rhombohedral perovskite lanthanum aluminate, Hf–Si defect pair (Hf_Al–Si_Al), charge +2, atom: Si with 6 O at 1.78 to 1.82 Å, part of the defect / HSE06 ΔSCF on r²SCAN geometries (remark: such values missed their lab check; the frozen core may make Si's shifts 10 to 20% too large) / Si 2p core-level shift with respect to Si_Al in the +1 charge state: 0.08 eV
SiO2/Si(110), Si atom (bonded to 1 O at 1.72 Å, 1 H at 1.73 Å and 3 Si at 2.32 to 2.36 Å; bonded to the added H; 1.2 Å into the Si from the interface) at interstitial H (charge -1; 2.6 Å into the Si from the interface) in a stack / r²SCAN ΔSCF on HSE06 geometries (remark: atoms' shifts narrowly missed their lab check; one small model of the interface; the frozen core made Si's shifts 12% too large in test molecules) / Si 2p CLS vs. the average BE inside defect-free Si: -0.23 eV
monoclinic HfO2(001) slab supported on non-crystalline SiO2, Si atom (bonded to 4 O at 1.62 to 1.66 Å; 2.7 Å from the defect's centre; 4.4 Å into the amorphous SiO2 from the interface) at an O vacancy (charge +2; 6.2 Å into the amorphous SiO2 from the interface) in a stack / r²SCAN ΔSCF on HSE06 geometries (remark: atoms' shifts narrowly missed their lab check; one small model of the interface; includes a wider rearrangement of the stack; atoms move off their sites; the frozen core made Si's shifts 12% too large in test molecules; not converged with the cell's size) / change in the same atom's Si 2p binding energy on introducing the defect: 0.82 eV
orthorhombic-phase (100) Hf0.5Zr0.5O2 on top of a-SiO2, Si atom (bonded to 2 O at 1.65 to 1.74 Å, 1 Hf at 2.60 Å and 1 Zr at 2.76 Å; 1.0 Å from the defect's centre; 0.1 Å into the amorphous SiO2 from the interface) at an O vacancy (charge -2; 0.4 Å into the orthorhombic Hf0.5Zr0.5O2 from the interface) in a stack / r²SCAN ΔSCF on HSE06 geometries (remark: atoms' shifts narrowly missed their lab check; one small model of the interface; the alloy is an ordered stand-in; the frozen core made Si's shifts 12% too large in test molecules) / Si 2p CLS vs. mean BE inside defect-free a-SiO2: -4.28 eV
4H-silicon carbide (space group P63mc), F–vacancy defect pair (F_C–V_Si), 4H polytype, charge -3, on the Si site with 4 C at 1.88 to 1.89 Å and the C site with 4 Si at 1.88 to 1.90 Å, atom: Si with 1 F at 1.62 Å and 3 C at 1.83 to 1.88 Å, 1.6 Å from the defect / r²SCAN ΔSCF (remark: such values missed their lab check; the frozen core may make Si's shifts 10 to 20% too large) / silicon 2p core-electron binding energy minus its value at the same site in the defect-free lattice: -0.22 eV / ΔE_B(Si 2p) relative to the perfect-crystal Si site average: -0.24 eV / initial-state term of ΔE_B(Si 2p) (defective minus perfect crystal, same site): -0.39 eV / core-hole screening component of the silicon 2p XPS chemical shift vs. the same crystallographic site in the defect-free crystal: 0.17 eV
SiO2 on diamond(111), Si atom (bonded to 4 O at 1.60 to 1.63 Å; 4.6 Å into the amorphous SiO2 from the interface) in a stack / r²SCAN ΔSCF on HSE06 geometries (remark: atoms' shifts narrowly missed their lab check; one small model of the interface; the frozen core made Si's shifts 12% too large in test molecules) / silicon 2p binding energy minus its average over the interior of the amorphous SiO2 layer: 0.15 eV
SiO2 on GaN(1-100), Si atom (bonded to 4 O at 1.57 to 1.82 Å; 2.7 Å from the defect's centre; 5.3 Å into the amorphous SiO2 from the interface) at an O vacancy (charge +2; 4.3 Å into the amorphous SiO2 from the interface) in a stack / PBEsol ΔSCF on HSE06 geometries (remark: atoms' shifts narrowly missed their lab check; one small model of the interface; the frozen core made Si's shifts 12% too large in test molecules; not converged with the cell's size) / change in the same atom's Si 2p binding energy on introducing the defect: 2.18 eV / initial-state Si 2p binding energy shift relative to the same atom in the defect-free structure: 2.25 eV
layer of SiO2 on top of Si3N4, Si atom (bonded to 4 N at 1.65 to 1.80 Å; 2.8 Å from the defect's centre; 3.4 Å into the amorphous Si3N4 from the interface) at interstitial O (charge -2; 3.2 Å into the amorphous Si3N4 from the interface) in a stack / r²SCAN ΔSCF on HSE06 geometries (remark: atoms' shifts narrowly missed their lab check; one small model of the interface; not converged with the cell's size; the frozen core made Si's shifts 12% too large in test molecules) / change in the same atom's Si 2p binding energy on introducing the defect: -1.72 eV
GaN/Si3N4 heterostructure formed on the polar surfaces of GaN, Si atom (bonded to 2 N at 1.76 to 1.77 Å and 2 Si at 2.41 to 2.48 Å; 1.8 Å from the defect's centre; 4.5 Å into the amorphous Si3N4 from the interface at the Ga face (0001) of GaN) at an N vacancy (charge -1; 5.1 Å into the amorphous Si3N4 from the interface at the Ga face (0001) of GaN) in a stack / HSE06 ΔSCF (remark: atoms' shifts narrowly missed their lab check; one small model of the interface; includes a wider rearrangement of the stack; atoms move off their sites; a lower structure may be missing; the frozen core made Si's shifts 12% too large in test molecules) / Si 2p CLS vs. mean BE inside defect-free a-Si3N4: -1.87 eV
SiO2 on Si0.75Ge0.25(110) strained to Si, Si atom (bonded to 3 O at 1.60 to 1.64 Å and 1 Si at 2.42 Å; 1.2 Å from the defect's centre; 1.8 Å into the amorphous SiO2 from the interface) at an O vacancy (charge 0; 0.6 Å into the amorphous SiO2 from the interface) in a stack / r²SCAN ΔSCF on HSE06 geometries (remark: atoms' shifts narrowly missed their lab check; one small model of the interface; the frozen core made Si's shifts 12% too large in test molecules; includes this model's interface dipole) / Si 2p CLS vs. the mean BE in the defect-free Si0.75Ge0.25 interior: 2.65 eV
HfO2/Si(001), Si atom (bonded to 1 O at 1.77 Å, 2 Si at 2.42 to 2.43 Å and 1 Hf at 3.08 Å; 1.3 Å from the defect's centre; 0.1 Å into the Si from the interface) at an O vacancy (charge 0; 1.0 Å into the amorphous HfO2 from the interface) in a stack / r²SCAN ΔSCF on HSE06 geometries (remark: atoms' shifts narrowly missed their lab check; one small model of the interface; the frozen core made Si's shifts 12% too large in test molecules) / change in the same atom's Si 2p binding energy on introducing the defect: -1.04 eV
Si4O5N2 on Si(001), Si atom (bonded to 2 N at 1.80 to 1.88 Å and 2 Si at 2.40 to 2.51 Å; 1.6 Å from the defect's centre; 1.5 Å into the amorphous Si4O5N2 from the interface) at an N vacancy (charge 0; spin moment 1 μB; 1.6 Å into the amorphous Si4O5N2 from the interface) in a stack / r²SCAN ΔSCF on HSE06 geometries (remark: atoms' shifts narrowly missed their lab check; one small model of the interface; the mean of any spin-split line; the carrier is trapped on other atoms nearby; the frozen core made Si's shifts 12% too large in test molecules; includes this model's interface dipole) / Si 2p CLS vs. the average BE inside defect-free Si: 2.27 eV
HfO2/SiO2 gate stack on Si0.75Ge0.25(001) biaxially strained to Si, Si atom (bonded to 1 F at 1.68 Å, 1 O at 1.69 Å, 2 Si at 2.47 to 2.61 Å and 1 Ge at 2.47 Å; bonded to the added F; 0.1 Å into the amorphous SiO2 from the Si0.75Ge0.25/SiO2 interface at the channel's upper face) at an O vacancy with added F (charge -1; 0.6 Å into the amorphous SiO2 from the Si0.75Ge0.25/SiO2 interface at the channel's upper face) in a stack / PBEsol ΔSCF on HSE06 geometries (remark: atoms' shifts narrowly missed their lab check; one small model of the interface; the alloy is an ordered stand-in; the frozen core made Si's shifts 12% too large in test molecules) / change in the same atom's Si 2p binding energy on introducing the defect: -0.55 eV / initial-state Si 2p binding energy shift relative to the same atom in the defect-free structure: -0.38 eV / final-state contribution to the Si 2p core-level shift relative to the same atom without the defect: -0.17 eV
Si3N4/Si(001), Si atom (bonded to 1 H at 1.50 Å and 3 N at 1.67 to 1.74 Å; bonded to the added H; 1.8 Å into the amorphous Si3N4 from the interface) at an N vacancy with added H (charge 0; 0.3 Å into the amorphous Si3N4 from the interface) in a stack / PBEsol ΔSCF on HSE06 geometries (remark: atoms' shifts narrowly missed their lab check; one small model of the interface; atoms move off their sites; the frozen core made Si's shifts 12% too large in test molecules; includes this model's interface dipole) / Si 2p CLS vs. the average BE inside defect-free Si: 1.85 eV / initial-state contribution to the Si 2p core-level shift relative to the mean line position inside the defect-free Si: 0.74 eV / final-state relaxation part of the Si 2p chemical shift vs. the average line inside defect-free silicon: 1.11 eV
HfO2 on Si(001) with an interfacial SiO2 layer, Si atom (bonded to 1 O at 1.67 Å, 1 N at 1.71 Å and 2 Si at 2.30 to 2.32 Å; bonded to the added N; 0.7 Å into the Si from the Si/SiO2 interface at the channel's upper face) at a Si dangling bond (backed by two Si and one O) with added NH2 (charge 0; 0.2 Å into the amorphous SiO2 from the Si/SiO2 interface at the channel's upper face) in a stack / r²SCAN ΔSCF on HSE06 geometries (remark: atoms' shifts narrowly missed their lab check; one small model of the interface; the frozen core made Si's shifts 12% too large in test molecules) / Si 2p CLS vs. the average BE inside defect-free Si: 1.14 eV
a-Al2O3 on a-SiO2, Si atom (bonded to 4 O at 1.56 to 1.76 Å; 3.8 Å from the defect's centre; 0.3 Å into the amorphous Al2O3 from the interface) at an O vacancy with added 2 H (charge +4; 2.4 Å into the amorphous Al2O3 from the interface) in a stack / r²SCAN ΔSCF on HSE06 geometries (remark: atoms' shifts narrowly missed their lab check; one small model of the interface; includes a wider rearrangement of the stack; an unsure alignment; atoms move off their sites; the passivant doesn't stay bonded at the defect; the frozen core made Si's shifts 12% too large in test molecules; includes this model's interface dipole) / Si 2p CLS vs. mean BE inside defect-free a-SiO2: 1.63 eV